DFT results

AlB$_{3}$P$_{4}$ (Imm2, no. 44) by PBE+D3(BJ) → average volume per atom 16.8 Å3/atom
CdZnS$_{2}$ (P3m1, no. 156), P3m1 ordering, 38% unlike pairs by DFT-PBEsol → average volume per atom 21.9 Å3/atom
HfAlB4 (Pmmm) by DFT (LDA) → average volume per atom 8.9 Å3/atom
ErCoAuB2 (I-4m2), on the lattice of ErCoCuB2 by DFT-PBEsol → electronic DOS in a window of about ±0.2 eV centered on the Fermi energy 1.579 states/eV per atom, spin polarization near the Fermi level -65.33 %, largest single-site spin moment (m$_{max}$) 2.630 Bohr magnetons
Bi$_{2}$Sb$_{2}$S$_{3}$Se$_{3}$ (R3m, no. 160) by PBE+D3(BJ) → electron band mass 0.19 m_0
ZrReFe (Amm2, no. 38) by DFT-PBE → ΔE$_{f}$ -0.30 eV/atom
Mn2Ir2SnSi (Pmn21), -2% biaxial strain in the (001) plane by DFT-PBE → electronic DOS in a window of about ±0.4 eV centered on the Fermi energy 0.545 states/eV per atom, spin polarization near the Fermi level -22.67 %, largest single-site spin moment (m$_{max}$) 3.496 Bohr magnetons, energy relative to the unstrained structure 4.536 meV/atom, mean biaxial stress (tension positive) -1.940 GPa
TaMoS$_{2}$Te$_{2}$ (P3m1, no. 156) by RPBE → electronic DOS in a window of about ±0.2 eV centered on the Fermi energy 0.602 states/eV per atom